DFT results

Calculations on a surface O atom (bonded to Si, and to Al of the adsorbate; 2.1 Å below the adsorbate-free surface's top heavy atom) beside reacted AlMe2Cl (split into CH3AlCl (on O) and CH3 (on Si)) on non-crystalline SiO2 carrying 4.1 fluorine atoms per nm² of surface (0.69 nm⁻² coverage) with PBEsol ΔSCF on r2SCAN+rVV10 geometries (remark: its lab check passed, but had no case like this; one small patch, and a learned potential made the glass; the surface is metastable, as it has a lower form; other products may be lower) yield a core-level O 1s binding energy (from the vacuum level of the adsorbate-free surface, calibrated to one measured line) of 537.37 eV and a core-level O 1s binding-energy shift (relative to the substrate's own line) of -1.40 eV.
Calculations on a surface O atom (bonded to Ga, and to C of the adsorbate; 0.4 Å above the adsorbate-free surface's top heavy atom) beside intact adsorbed CO2 on clean surface of InGaZnO4 in the amorphous phase (0.86 nm⁻² coverage) with r2SCAN ΔSCF on r2SCAN+rVV10 geometries (remark: its lab check passed, but had no case like this; one small patch, and a learned potential made the glass; a bond of the surface opens) yield a core-level O 1s binding energy (from the vacuum level of the adsorbate-free surface, calibrated to one measured line) of 538.00 eV, a core-level O 1s binding-energy shift (relative to the substrate's own line) of 1.97 eV, an initial-state part of the O 1s shift (relative to the substrate's own line) of 0.64 eV and a final-state (screening) part of the O 1s shift (relative to the substrate's own line) of 1.33 eV.
With PBEsol ΔSCF on r2SCAN+rVV10 geometries, we obtain for an O atom (in ClMoO2; bonded to Mo, and to Hf of the surface) of the adsorbed product of the step O-H* + MoO2Cl2 → O-MoO2Cl* + HCl on amorphous HfO2 with 6.7 OH per nm² (coverage 0.84 per nm²) (remark: its lab check passed, but had no case like this; one small patch, and a learned potential made the glass; the product may have lower forms) a core-level O 1s binding energy (from the vacuum level of the adsorbate-free surface, calibrated to one measured line) of 535.11 eV and a core-level O 1s binding-energy shift (relative to the substrate's own line) of 0.60 eV.
With HSE06 ΔSCF on r2SCAN+rVV10 geometries, we obtain for a surface O atom (bonded to H and 2 Al, and to Ta of the adsorbate; donating 2 H bonds to O; level with the adsorbate-free surface's top heavy atom; O-Al 1.92 to 2.00 Å, O-adsorbate Ta 2.21 Å) beside the adsorbed product of the step O-H* + TaCl5 → O-TaCl4* + HCl on hydroxylated α-Al2O3(0001), with 15.3 bridging OH per nm² (coverage 0.73 per nm²) (remark: its lab check passed, but had no case like this; the product may have lower forms) a core-level O 1s binding energy (from the vacuum level of the adsorbate-free surface, calibrated to one measured line) of 536.28 eV and a core-level O 1s binding-energy shift (relative to the substrate's own line) of 2.13 eV.
With PBEsol ΔSCF on r2SCAN+rVV10 geometries, we obtain for a surface O atom (bonded to 3 Mo, and to Mo of the adsorbate; level with the adsorbate-free surface's top heavy atom; one of 2 alike) beside reacted MoOCl4 (split into Cl3MoO (on Mo and O) and Cl (on Mo)) on half-monolayer (2×1) phase of O in triply coordinated sites on Mo(110) (0.89 nm⁻² coverage) (remark: its lab check passed, but had no case like this; other products may be lower) a core-level O 1s binding energy (from the Fermi level, calibrated to one measured line) of 530.67 eV.